DFT results

Task: estimate the ωB97X-D3(BJ) result for the gas-phase reaction Hf(CH3)2Cp2 + cyclo[OSiH2OSiH2OSiH2] → Hf(OSiH2OSiH2OSiH2(cyclo[CHCHCHCHCH]))(CH3)2Cp (second reactant: a molecular model of a siloxane ring of three Si; surface modeled: silica).
Answer: Hf–C distance in the product (broken bond) 3.93 Å, product Mayer bond order for the broken hafnium–carbon bond 0.02, product Hf-O bond length (bond formed by the reaction) 1.96 Å, MBO(Hf–O) for the new bond in the product 0.91, product Si-C bond length (bond formed by the reaction) 1.89 Å and MBO(Si–C) for the new bond in the product 0.91

Task: estimate the ωB97X-D3(BJ) result for the gas-phase reaction HfCpCl3 + Si(CH3)(OSiH3)3 → Hf(CH3)Cl3 + Si(OSiH3)3(cyclo[CHCHCHCHCH]) (second reactant: a molecular model of a methyl; surface modeled: a low-k organosilicate).
Answer: r_Hf–C (new bond in product 1) 2.17 Å, Mayer bond index for the Hf-C bond formed in the first product 1.10, partial atomic charge (Hirshfeld) on Hf in product 1 0.68 e, newly formed Si–C bond distance in product 2 1.87 Å, Mayer bond order of the new Si-C bond in the second product 0.98 and q(Si) (Hirshfeld, reaction site, second product) 0.56 e

Q: What does ωB97X-D3(BJ) give for the gas-phase reaction Hf(CH3O)3Cp + cyclo[NHSiH2NHSiH2] → Hf(NHSiH2NHSiH2(cyclo[CHCHCHCHCH]))(CH3O)3 (second reactant: a molecular model of a silazane ring of two Si; surface modeled: silicon nitride) (remark: the new group bends back onto the metal, which a surface may not allow)?
A: The Hf–C distance in the product (broken bond) is 5.22 Å, the product Mayer bond order for the broken hafnium–carbon bond is 0.00, the product Hf-N bond length (bond formed by the reaction) is 2.11 Å, the MBO(Hf–N) for the new bond in the product is 0.87, the product Si-C bond length (bond formed by the reaction) is 1.91 Å and the MBO(Si–C) for the new bond in the product is 0.90.

Task: estimate the ωB97X-D3(BJ) result for the reactant complex of the gas-phase reaction HfCpCl3 + SiH3OH → Hf(OSiH3)Cl3 + CpH (singlet; second reactant: a molecular model of a lone silanol, in its smallest model; surface modeled: silica).
Answer: scissile Hf–C bond distance 2.47 Å, Mayer bond order (MBO) of the Hf–C bond cleaved during the reaction 1.89, scissile H–O bond distance 0.97 Å, Mayer bond order (MBO) of the H–O bond cleaved during the reaction 0.89, d(Hf–O) for the bond formed by the reaction 2.30 Å and MBO of the Hf–O bond that forms in the reaction 0.36

Task: estimate the ωB97X-D3(BJ) result for gaseous HfMe(OMe) (name: methoxo(methyl)hafnium).
Answer: Hf–C distance (center to ligand) 2.181 Å, d(Hf–O) 1.892 Å and carbon–hafnium–oxygen angle 132 deg

Q: What does ωB97X-D3(BJ) give for the transition state of the gas-phase reaction HfCp2Cl2 + HOSiH2OSiH2OH → Hf(OSiH2OSiH2OH)CpCl2 + CpH (singlet path, step 1 of 2; path: direct proton transfer from the second OH; second reactant: a molecular model of a pair of neighbouring silanols; surface modeled: silica)?
A: The scissile Hf–C bond distance is 3.12 Å, the Mayer bond order (MBO) of the Hf–C bond cleaved during the reaction is 0.39, the H-O distance (shorter bond that the reaction breaks) is 1.00 Å, the H-O Mayer bond order (shorter bond that the reaction breaks) is 0.76, the H-O distance (longer bond that the reaction breaks) is 1.17 Å and the H-O Mayer bond order (longer bond that the reaction breaks) is 0.40.

Q: What does ωB97X-D3(BJ) give for the reactant complex of the gas-phase reaction HfCp2Cl2 + Si(OH)(CH3)(OSiH3)2 → Hf(OSi(CH3)(OSiH3)2)CpCl2 + CpH (singlet; second reactant: a molecular model of a silanol beside a methyl; surface modeled: a low-k organosilicate)?
A: The scissile Hf–C bond distance is 2.47 Å, the Mayer bond order (MBO) of the Hf–C bond cleaved during the reaction is 1.87, the scissile H–O bond distance is 0.97 Å, the Mayer bond order (MBO) of the H–O bond cleaved during the reaction is 0.87, the d(Hf–O) for the bond formed by the reaction is 3.93 Å and the MBO of the Hf–O bond that forms in the reaction is 0.05.

Q: What does ωB97X-D3(BJ) give for the gas-phase reaction Hf(CH3O)(MeCp)2(CH3) + cyclo[NHSiH2NHSiH2] → Hf(NHSiH2NHSiH2CH3)(CH3O)(MeCp)2 (second reactant: a molecular model of a silazane ring of two Si; surface modeled: silicon nitride)?
A: The Hf–C distance in the product (broken bond) is 4.37 Å, the product Mayer bond order for the broken hafnium–carbon bond is 0.00, the product Hf-N bond length (bond formed by the reaction) is 2.10 Å, the MBO(Hf–N) for the new bond in the product is 0.99, the product Si-C bond length (bond formed by the reaction) is 1.86 Å and the MBO(Si–C) for the new bond in the product is 1.13.

Task: estimate the ωB97X-D3(BJ) result for the gas-phase reaction Hf(CH3)2Cp2 + Si(OH)(NH2)3 → Hf(OSi(NH2)3)(CH3)Cp2 + CH4 (second reactant: a molecular model of a silanol on nitride; surface modeled: silicon nitride).
Answer: R_Hf–C (reacting bond in reactant 1) 2.25 Å, Mayer's bond order for the reacting hafnium-carbon bond in the first-listed reactant 1.07, q(Hf) (Hirshfeld, reactant 1) 0.53 e, internuclear distance of the reacting H–O bond in the second reactant 0.96 Å and Mayer bond order of the reacting H-O bond in the second reactant 0.94

Task: estimate the ωB97X-D3(BJ) result for the gas-phase reaction Hf(CH3O)(MeCp)2(CH3) + HOSiH2OSiH2OH → Hf(OSiH2OSiH2OH)(CH3O)(MeCp)2 + CH4 (second reactant: a molecular model of a pair of neighbouring silanols; surface modeled: silica).
Answer: R_Hf–C (reacting bond in reactant 1) 2.27 Å, Mayer's bond order for the reacting hafnium-carbon bond in the first-listed reactant 1.07, q(Hf) (Hirshfeld, reactant 1) 0.56 e, internuclear distance of the reacting H–O bond in the second reactant 0.97 Å and Mayer bond order of the reacting H-O bond in the second reactant 0.93

Q: What does ωB97X-D3(BJ) give for the reactant complex of the gas-phase reaction HfCp2Cl2 + SiF(OH)(OSiH3)2 → Hf(OSiF(OSiH3)2)CpCl2 + CpH (singlet; second reactant: a molecular model of a silanol beside a fluoride; surface modeled: silica)?
A: The scissile Hf–C bond distance is 2.48 Å, the Mayer bond order (MBO) of the Hf–C bond cleaved during the reaction is 1.88, the scissile H–O bond distance is 0.97 Å, the Mayer bond order (MBO) of the H–O bond cleaved during the reaction is 0.89, the d(Hf–O) for the bond formed by the reaction is 4.39 Å and the MBO of the Hf–O bond that forms in the reaction is 0.00.

Task: estimate the ωB97X-D3(BJ) result for gaseous HfMeF⁻ (doublet, anion of: fluoro(methyl)hafnium).
Answer: d(Hf–C) 2.250 Å, d(Hf–F) 1.958 Å and carbon–hafnium–fluorine angle 134 deg

Task: estimate the ωB97X-D3(BJ) result for gaseous Hf(CH2tBu)Cl3⁻ (doublet, anion of: trichloro(neopentyl)hafnium).
Answer: Hf–C distance (center to ligand) 2.266 Å, Hf–Cl distance (center to ligand) 2.435 Å, smallest angle subtended at hafnium by its carbon and chlorine neighbours 94 deg, θ_max(C–Hf–Cl) 129 deg, smallest Cl–Hf–Cl valence angle 98 deg and max. bond angle Cl-Hf-Cl 150 deg

Q: What does ωB97X-D3(BJ) give for the gas-phase reaction Hf(CH3)2Cp2 + Si(OH)2(OSiH3)2 → Hf(OSi(OH)(OSiH3)2)(CH3)2Cp + CpH (second reactant: a molecular model of a geminal silanol; surface modeled: silica)?
A: The R_Hf–C (reacting bond in reactant 1) is 2.50 Å, the Mayer's bond order for the reacting hafnium-carbon bond in the first-listed reactant is 1.67, the q(Hf) (Hirshfeld, reactant 1) is 0.53 e, the internuclear distance of the reacting H–O bond in the second reactant is 0.96 Å and the Mayer bond order of the reacting H-O bond in the second reactant is 0.93.

Task: estimate the ωB97X-D3(BJ) result for the gas-phase reaction Hf(CH3O)3Cp + HOSiH2OSiH2OH → Hf(OSiH2OSiH2OH)(CH3O)3 + CpH (second reactant: a molecular model of a pair of neighbouring silanols; surface modeled: silica).
Answer: R_Hf–C (reacting bond in reactant 1) 2.51 Å, Mayer's bond order for the reacting hafnium-carbon bond in the first-listed reactant 1.56, q(Hf) (Hirshfeld, reactant 1) 0.73 e, H-O distance (shorter reacting bond in the second reactant) 0.96 Å, H-O Mayer bond order (shorter reacting bond in the second reactant) 0.94 and H-O distance (longer reacting bond in the second reactant) 0.97 Å

Q: What does ωB97X-D3(BJ) give for the transition state of the gas-phase reaction Hf(CH3)2Cp2 + cyclo[NHSiH2NHSiH2] → Hf(cyclo[NSiH2NHSiH2])(CH3)Cp2 + CH4 (singlet path; second reactant: a molecular model of a silazane ring of two Si; surface modeled: silicon nitride)?
A: The breaking Hf–C bond length is 2.61 Å, the order of the breaking hafnium-carbon bond from Mayer analysis is 0.65, the breaking H–N bond length is 1.22 Å, the order of the breaking hydrogen-nitrogen bond from Mayer analysis is 0.37, the Hf-N distance (forming bond) is 2.29 Å and the Mayer's bond order for the nascent hafnium-nitrogen bond is 0.48.

Q: What does ωB97X-D3(BJ) give for the reactant complex of the gas-phase reaction Hf(CH3)2Cp2 + HOSiH2OSiH2OH → Hf(OSiH2OSiH2OH)(CH3)2Cp + CpH (singlet; second reactant: a molecular model of a pair of neighbouring silanols; surface modeled: silica)?
A: The scissile Hf–C bond distance is 2.49 Å, the Mayer bond order (MBO) of the Hf–C bond cleaved during the reaction is 1.72, the scissile H–O bond distance is 0.96 Å, the Mayer bond order (MBO) of the H–O bond cleaved during the reaction is 0.93, the d(Hf–O) for the bond formed by the reaction is 4.52 Å and the MBO of the Hf–O bond that forms in the reaction is 0.00.

Q: What does ωB97X-D3(BJ) give for the gas-phase reaction Hf(CH3)2Cp2 + Si(OH)2(OSiH3)2 → Hf(OSi(OH)(OSiH3)2)(CH3)Cp2 + CH4 (second reactant: a molecular model of a geminal silanol; surface modeled: silica)?
A: The R_Hf–C (reacting bond in reactant 1) is 2.25 Å, the Mayer's bond order for the reacting hafnium-carbon bond in the first-listed reactant is 1.07, the q(Hf) (Hirshfeld, reactant 1) is 0.53 e, the internuclear distance of the reacting H–O bond in the second reactant is 0.96 Å and the Mayer bond order of the reacting H-O bond in the second reactant is 0.93.

Task: estimate the ωB97X-D3(BJ) result for the product complex of the gas-phase reaction Hf(CH3)2Cp2 + SiH(OSiH3)3 → HfH(CH3)2Cp + Si(OSiH3)3(cyclo[CHCHCHCHCH]) (singlet; second reactant: a molecular model of a hydride; surface modeled: silica).
Answer: scissile Hf–C bond distance 4.09 Å, Mayer bond order (MBO) of the Hf–C bond cleaved during the reaction 0.00, scissile Si–H bond distance 2.48 Å, Mayer bond order (MBO) of the Si–H bond cleaved during the reaction 0.09, d(Hf–H) for the bond formed by the reaction 1.90 Å and MBO of the Hf–H bond that forms in the reaction 0.64

Task: estimate the ωB97X-D3(BJ) result for the gas-phase reaction Hf(CH3O)(MeCp)2(CH3) + C6H5OH → Hf(OC6H5)(CH3O)(MeCp)(CH3) + MeCpH (second reactant: a molecular model of a phenolic hydroxyl; surface modeled: an oxidised carbon mask, or a resist; MeCpH: 1-methylcyclopentadiene).
Answer: R_Hf–C (reacting bond in reactant 1) 2.50 Å, Mayer's bond order for the reacting hafnium-carbon bond in the first-listed reactant 1.63, q(Hf) (Hirshfeld, reactant 1) 0.56 e, internuclear distance of the reacting H–O bond in the second reactant 0.96 Å and Mayer bond order of the reacting H-O bond in the second reactant 0.96

Task: estimate the ωB97X-D3(BJ) result for gaseous HfCp⁻ (triplet, anion of: (cyclopentadienyl)hafnium) (remark: more diffuse functions might bind the anion more).
Answer: Hf–C distance (center to ligand) 2.441 Å

Task: estimate the PBE0-D3(BJ) result for gaseous Hf(iBu)4.
Answer: Hf-C bond length (central atom to ligand) 2.206 Å, IAO charge on the central Hf 1.47 e and net Bader charge on the Hf center 2.27 e

Q: What does ωB97X-D3(BJ) give for the transition state of the gas-phase reaction Hf(CH3)2Cp2 + C6H5OH → Hf(OC6H5)(CH3)2Cp + CpH (singlet path; second reactant: a molecular model of a phenolic hydroxyl; surface modeled: an oxidised carbon mask, or a resist)?
A: The breaking Hf–C bond length is 2.66 Å, the order of the breaking hafnium-carbon bond from Mayer analysis is 0.61, the breaking H–O bond length is 1.23 Å, the order of the breaking hydrogen-oxygen bond from Mayer analysis is 0.39, the Hf-O distance (forming bond) is 2.14 Å and the Mayer's bond order for the nascent hafnium-oxygen bond is 0.53.

Task: estimate the ωB97X-D3(BJ) result for the gas-phase reaction Hf(CH3)2Cp2 + cyclo[OSiH2OSiH2OSiH2] → Hf(OSiH2OSiH2OSiH2CH3)(CH3)Cp2 (second reactant: a molecular model of a siloxane ring of three Si; surface modeled: silica).
Answer: Hf–C distance in the product (broken bond) 4.88 Å, product Mayer bond order for the broken hafnium–carbon bond 0.00, product Hf-O bond length (bond formed by the reaction) 1.99 Å, MBO(Hf–O) for the new bond in the product 0.86, product Si-C bond length (bond formed by the reaction) 1.86 Å and MBO(Si–C) for the new bond in the product 1.12

Q: What does ωB97X-D3(BJ) give for the gas-phase reaction HfCpCl3 + Si(NH2)4 → Hf(NHSi(NH2)3)Cl3 + CpH (second reactant: a molecular model of an amino group; surface modeled: silicon nitride)?
A: The R_Hf–C (reacting bond in reactant 1) is 2.47 Å, the Mayer's bond order for the reacting hafnium-carbon bond in the first-listed reactant is 1.82, the q(Hf) (Hirshfeld, reactant 1) is 0.56 e, the internuclear distance of the reacting H–N bond in the second reactant is 1.01 Å and the Mayer bond order of the reacting H-N bond in the second reactant is 0.95.

Q: What does ωB97X-D3(BJ) give for the gas-phase reaction HfCpCl3 + SiCl(OSiH3)3 → HfCl4 + Si(OSiH3)3(cyclo[CHCHCHCHCH]) (second reactant: a molecular model of a chloride; surface modeled: silica)?
A: The R_Hf–C (reacting bond in reactant 1) is 2.47 Å, the Mayer's bond order for the reacting hafnium-carbon bond in the first-listed reactant is 1.82, the q(Hf) (Hirshfeld, reactant 1) is 0.56 e, the internuclear distance of the reacting Si–Cl bond in the second reactant is 2.06 Å, the Mayer bond order of the reacting Si-Cl bond in the second reactant is 1.12 and the Hirshfeld atomic charge of Si at the reaction center in reactant 2 is 0.57 e.

Q: What does ωB97X-D3(BJ) give for gaseous HfMeF3⁺ (doublet, cation of: trifluoro(methyl)hafnium)?
A: The d(Hf–C) is 2.505 Å, the Hf–F distance (center to ligand) is 1.864 Å, the smallest angle subtended at hafnium by its carbon and fluorine neighbours is 105 deg, the θ_max(C–Hf–F) is 106 deg, the smallest F–Hf–F valence angle is 113 deg and the max. bond angle F-Hf-F is 114 deg.

Q: What does ωB97X-D3(BJ) give for an intermediate of the gas-phase reaction Hf(MeCp)2(CH3)2 + HOSiH2OSiH2OH → Hf(OSiH2OSiH2OH)(MeCp)(CH3)2 + MeCpH (singlet, whose only reacting bonds are the old H-O and the new Hf-O and the new H-C; path: direct proton transfer from the second OH; second reactant: a molecular model of a pair of neighbouring silanols; surface modeled: silica; MeCpH: 1-methylcyclopentadiene)?
A: The scissile Hf–C bond distance is 4.05 Å, the Mayer bond order (MBO) of the Hf–C bond cleaved during the reaction is 0.03, the H-O distance (shorter bond that the reaction breaks) is 0.98 Å, the H-O Mayer bond order (shorter bond that the reaction breaks) is 0.83, the H-O distance (longer bond that the reaction breaks) is 2.95 Å and the H-O Mayer bond order (longer bond that the reaction breaks) is 0.00.

Task: estimate the ωB97X-D3(BJ) result for the gas-phase reaction Hf(CH3)2Cp2 + SiH(OSiH3)3 → HfH(CH3)2Cp + Si(OSiH3)3(cyclo[CHCHCHCHCH]) (second reactant: a molecular model of a hydride; surface modeled: silica).
Answer: R_Hf–C (reacting bond in reactant 1) 2.50 Å, Mayer's bond order for the reacting hafnium-carbon bond in the first-listed reactant 1.67, q(Hf) (Hirshfeld, reactant 1) 0.53 e, internuclear distance of the reacting Si–H bond in the second reactant 1.47 Å, Mayer bond order of the reacting Si-H bond in the second reactant 0.97 and Hirshfeld atomic charge of Si at the reaction center in reactant 2 0.56 e

Q: What does ωB97X-D3(BJ) give for gaseous Hf(iPr)(OMe)3⁺ (doublet, cation of: isopropyltrimethoxohafnium)?
A: The Hf–C distance (center to ligand) is 2.454 Å, the Hf–O distance (center to ligand) is 1.889 Å, the smallest angle subtended at hafnium by its carbon and oxygen neighbours is 105 deg, the θ_max(C–Hf–O) is 109 deg, the smallest O–Hf–O valence angle is 112 deg and the max. bond angle O-Hf-O is 113 deg.

Q: What does ωB97X-D3(BJ) give for the reactant complex of the gas-phase reaction Hf(CH3O)3Cp + C6H5OH → Hf(OC6H5)(CH3O)3 + CpH (singlet; second reactant: a molecular model of a phenolic hydroxyl; surface modeled: an oxidised carbon mask, or a resist)?
A: The scissile Hf–C bond distance is 2.51 Å, the Mayer bond order (MBO) of the Hf–C bond cleaved during the reaction is 1.61, the scissile H–O bond distance is 0.98 Å, the Mayer bond order (MBO) of the H–O bond cleaved during the reaction is 0.92, the d(Hf–O) for the bond formed by the reaction is 3.87 Å and the MBO of the Hf–O bond that forms in the reaction is 0.03.

Q: What does ωB97X-D3(BJ) give for the transition state of the gas-phase reaction HfCpCl3 + Si(OH)(OSiH3)3 → Hf(OSi(OSiH3)3)Cl3 + CpH (singlet path; second reactant: a molecular model of a lone silanol; surface modeled: silica) (remark: another of the model's groups binds in the highest saddle, which may lie too low)?
A: The breaking Hf–C bond length is 2.51 Å, the order of the breaking hafnium-carbon bond from Mayer analysis is 0.76, the breaking H–O bond length is 1.24 Å, the order of the breaking hydrogen-oxygen bond from Mayer analysis is 0.36, the Hf-O distance (forming bond) is 2.08 Å and the Mayer's bond order for the nascent hafnium-oxygen bond is 0.66.